Simulation summary

## monoclinic C₄H₁₀CaN₂O₁₀ (C2/c)
r2SCAN+rVV10 results
B/G: 2.37
longitudinal elastic wave velocity (vl): 4.83 km/s
transverse speed of sound: 2.51 km/s
average sound velocity: 2.81 km/s
Debye temperature (ΘD): 401 K
theoretical minimum κL: 1.3 W/m·K